Calculated properties

## beta-Ga2O3 (C2/m), Cl on O's site next to N on O's site, in its lowest form at each charge
DD-r²SCAN results
remark: the supercell may bias an open shell's anisotropy; not checked against measurements
linear strain dependence of the formation energy under in-plane biaxial tension on (001), defect charge +1, Fermi level pinned at the valence band edge: -177 meV/%
∂E_form/∂ε for [100] uniaxial loading with free lateral relaxation, tensile strain positive, charge +1, Fermi energy at the VBM: -27 meV/%

## alpha-quartz silicon dioxide, P dopant on an O site, lowest-energy structure taken separately for each charge
DD-r²SCAN results
remark: the supercell may bias an open shell's anisotropy; not checked against measurements
slope of the defect formation energy versus biaxial strain in the (001) plane (tensile positive) for charge state 0: -115 meV/%
strain sensitivity of the defect formation energy under [100] uniaxial tensile stress, signed minimum over orientations (q = 0): -87 meV/%
strain derivative of the defect formation energy for uniaxial stress along [100] (tensile strain positive), charge state 0, maximum over defect orientations: -29 meV/%

## B1 magnesia, B–vacancy defect pair (B_Mg–V_Mg), lowest-energy structure taken separately for each charge
DD-r²SCAN results
remark: the supercell may bias an open shell's anisotropy; not checked against measurements
minimum dE_f/dε over defect orientations for biaxial tensile strain in the (001) plane, charge state 0: -33 meV/%
maximum dE_f/dε over defect orientations for biaxial tensile strain in the (001) plane, charge state 0: 3 meV/%
strain sensitivity of the defect formation energy under [110] uniaxial tensile stress, signed minimum over orientations (q = 0): -43 meV/%
strain derivative of the defect formation energy for uniaxial stress along [110] (tensile strain positive), charge state 0, maximum over defect orientations: 40 meV/%

## beta-trisilicon tetranitride, C–O defect pair (C_Si–O_N), lowest-energy structure taken separately for each charge
DD-r²SCAN results
remark: the supercell may bias an open shell's anisotropy; not checked against measurements
slope of the defect formation energy versus biaxial strain in the (001) plane (tensile positive) for charge state 0: 19 meV/%
strain sensitivity of the defect formation energy under [100] uniaxial tensile stress, signed minimum over orientations (q = 0): -73 meV/%
strain derivative of the defect formation energy for uniaxial stress along [100] (tensile strain positive), charge state 0, maximum over defect orientations: 114 meV/%

## InGaZnO4 (P2/m), Ir on Ga's site, with its cations ordered, in its lowest form at each charge
r²SCAN results
remark: the supercell may bias an open shell's anisotropy; not checked against measurements
slope of the defect formation energy versus biaxial strain in the (001) plane (tensile positive) for charge state 0: -81 meV/%
formation energy change per unit tensile strain under [100] uniaxial stress, defect charge 0: 12 meV/%

## diamond cubic Si (Fd-3m), interstitial Mg, in its lowest form at each charge
HSE results
remark: unreliable, as a carrier is only weakly bound
slope of the defect formation energy versus biaxial strain in the (001) plane (tensile positive) for charge state 0: -78 meV/%
formation energy change per unit tensile strain under [110] uniaxial stress, defect charge 0: -37 meV/%

## hexagonal La2O3 (P-3m1), interstitial H next to interstitial O, in its lowest form at each charge
r²SCAN results
remark: the same atoms are lower as another defect; the pair may not be bound; the supercell may bias an open shell's anisotropy; not checked against measurements
linear strain dependence of the formation energy under in-plane biaxial tension on (001), defect charge +2, Fermi level pinned at the valence band edge: -105 meV/%
strain derivative of the defect formation energy for uniaxial stress along [100] (tensile strain positive), charge state +2, EF at the VBM, minimum over defect orientations: -42 meV/%
max ∂E_form/∂ε for [100] uniaxial stress, tension positive, maximum taken over orientations, charge state q = +2, εF = VBM: -1 meV/%

## monoclinic hafnium dioxide (P21/c, monoclinic), Mo at an interstitial site, lowest-energy structure taken separately for each charge
HSE results
remark: the supercell may bias an open shell's anisotropy; not checked against measurements
linear strain dependence of the formation energy under in-plane biaxial tension on (001), defect charge +2, Fermi level pinned at the valence band edge: -73 meV/%
∂E_form/∂ε for [100] uniaxial loading with free lateral relaxation, tensile strain positive, charge +2, Fermi energy at the VBM: 54 meV/%

## ordered Hf0.5Zr0.5O2 (Pc, monoclinic), N at an interstitial site, ordered alloy, lowest-energy configuration for each charge state
r²SCAN results
remark: the supercell may bias an open shell's anisotropy; not checked against measurements
slope of the defect formation energy versus biaxial strain in the (001) plane (tensile positive) for charge state 0: -61 meV/%
formation energy change per unit tensile strain under [100] uniaxial stress, defect charge 0: -29 meV/%

## alpha-Al2O3 (R-3c), Hg on Al's site, in its lowest form at each charge
HSE results
remark: the supercell may bias an open shell's anisotropy; not checked against measurements
linear strain dependence of the formation energy under in-plane biaxial tension on (001), defect charge +1, Fermi level pinned at the valence band edge: -235 meV/%
∂E_form/∂ε for [100] uniaxial loading with free lateral relaxation, tensile strain positive, charge +1, Fermi energy at the VBM: -82 meV/%

## sinoite (disilicon dinitride oxide), Mn dopant on a Si site, lowest-energy structure taken separately for each charge
DD-r²SCAN results
remark: the supercell may bias an open shell's anisotropy; not checked against measurements
linear strain dependence of the formation energy under in-plane biaxial tension on (001), defect charge -2, Fermi level pinned at the valence band edge: -280 meV/%
∂E_form/∂ε for [100] uniaxial loading with free lateral relaxation, tensile strain positive, charge -2, Fermi energy at the VBM: -161 meV/%

## monoclinic zirconium oxide, N dopant on an O site, lowest-energy structure taken separately for each charge
r²SCAN results
remark: the supercell may bias an open shell's anisotropy; not checked against measurements
linear strain dependence of the formation energy under in-plane biaxial tension on (001), defect charge +4, Fermi level pinned at the valence band edge: 11 meV/%
∂E_form/∂ε for [100] uniaxial loading with free lateral relaxation, tensile strain positive, charge +4, Fermi energy at the VBM: 8 meV/%

## anatase titania (I41/amd, tetragonal), Cu dopant on a Ti site, lowest-energy structure taken separately for each charge
DD-r²SCAN results
remark: the supercell may bias an open shell's anisotropy; not checked against measurements
linear strain dependence of the formation energy under in-plane biaxial tension on (001), defect charge -1, Fermi level pinned at the valence band edge: -61 meV/%
∂E_form/∂ε for [100] uniaxial loading with free lateral relaxation, tensile strain positive, charge -1, Fermi energy at the VBM: -24 meV/%

## rutile germanium oxide (P42/mnm, tetragonal), Mo dopant on a Ge site, lowest-energy structure taken separately for each charge
DD-r²SCAN results
remark: the supercell may bias an open shell's anisotropy; not checked against measurements
linear strain dependence of the formation energy under in-plane biaxial tension on (001), defect charge +1, Fermi level pinned at the valence band edge: -61 meV/%
∂E_form/∂ε for [100] uniaxial loading with free lateral relaxation, tensile strain positive, charge +1, Fermi energy at the VBM: -16 meV/%